Computed values

wurtzite gallium mononitride, Ga vacancy complexed with P at the N position, N↑ − N↓ equivalent to 1 μB at q = -2 and 0 μB at q = -3 by HISS + one-dimensional multiphonon theory with HSE06 coupling (remark: the same atoms are lower as another defect; such values missed their lab check badly, and real capture can be far faster) -> electron capture cross-section σn at room temperature via direct multiphonon emission, defect charge q = -2 before capture 6e-20 cm²
α-aluminium oxide, Be at the Al position, N↑ − N↓ equivalent to 1 μB at q = 0 and 0 μB at q = -1 by r2SCAN + one-dimensional multiphonon theory with HSE06 coupling (remark: from an extrapolated curve; near or past the s-wave limit, so it only shows fast capture; such values missed their lab check badly, and real capture can be far faster) -> direct non-radiative multiphonon capture cross-section for holes at room temperature, defect initially in charge state -1 7.3e-14 cm²
monoclinic ZrO2 in P21/c, N on O's site, on the O site with 4 Zr neighbours at a mean 2.21 Å, net spin 1 μB at charge 0 and 0 μB at charge -1, in a metastable form at charge 0 by HSE06 + one-dimensional multiphonon theory (remark: one charge is never the lowest (negative U); the host also self-traps holes; from an extrapolated curve; other routes probably dominate; such values missed their lab check badly, and real capture can be far faster) -> direct non-radiative multiphonon capture cross-section for holes at room temperature, defect initially in charge state -1 9.9e-16 cm², direct non-radiative multiphonon capture cross-section for holes at 150 K, defect initially in charge state -1 1.7e-15 cm², direct non-radiative multiphonon capture cross-section for holes at 450 K, defect initially in charge state -1 7.5e-16 cm², nonradiative hole capture coefficient at room temperature, direct multiphonon emission, for a centre initially in charge state -1 6.3e-09 cm³/s, Ea(σp) near 300 K, q = -1 before capture -0.02 eV
zincblende aluminium arsenide, interstitial H, N↑ − N↓ equivalent to 1 μB at q = 0 and 0 μB at q = -1 by HISS + one-dimensional multiphonon theory with HSE06 coupling (remark: one charge is never the lowest (negative U); from an extrapolated curve; other routes probably dominate; such values missed their lab check badly, and real capture can be far faster) -> direct non-radiative multiphonon capture cross-section for holes at room temperature, defect initially in charge state -1 2e-17 cm²
α-quartz germanium oxide in P3121, S at the O position, N↑ − N↓ equivalent to 1 μB at q = +1 and 0 μB at q = 0 by HISS + one-dimensional multiphonon theory with HSE06 coupling (remark: the same atoms are lower as another defect; such values missed their lab check badly, and real capture can be far faster) -> direct non-radiative multiphonon capture cross-section for holes at room temperature, defect initially in charge state 0 1e-19 cm²
m-hafnium dioxide, interstitial Ni, N↑ − N↓ equivalent to 0 μB at q = 0 and 1 μB at q = -1 by HSE06 + one-dimensional multiphonon theory (remark: one charge is never the lowest (negative U); such values missed their lab check badly, and real capture can be far faster) -> electron capture cross-section σn at room temperature via direct multiphonon emission, defect charge q = 0 before capture 8.2e-16 cm², electron capture cross-section σn at 150 K via direct multiphonon emission, defect charge q = 0 before capture 2.7e-16 cm², electron capture cross-section σn at 450 K via direct multiphonon emission, defect charge q = 0 before capture 1.6e-15 cm², nonradiative electron capture coefficient at room temperature, direct multiphonon emission, for a center initially in charge state 0 7.7e-09 cm³/s, activation energy of the electron capture cross-section near 300 K, charge state 0 0.04 eV
zinc-blende InP in F-43m, As on In's site, net spin 1 μB at charge +1 and 0 μB at charge 0 by r2SCAN + one-dimensional multiphonon theory with HSE06 coupling (remark: other routes probably dominate; such values missed their lab check badly, and real capture can be far faster) -> direct non-radiative multiphonon capture cross-section for holes at room temperature, defect initially in charge state 0 1.6e-21 cm²
beta-trisilicon tetranitride, Ti at the Si position complexed with C at the Si position, μ_tot(q = -1) = 1 μB, μ_tot(q = -2) = 0 μB, q = -2 in a metastable atomic configuration by r2SCAN + one-dimensional multiphonon theory with HSE06 coupling (remark: it has rearranged away from the named sites; a lower electronic state was found; one vibration describes it poorly; such values missed their lab check badly, and real capture can be far faster) -> electron capture cross-section σn at room temperature via direct multiphonon emission, defect charge q = -1 before capture 1.3e-17 cm²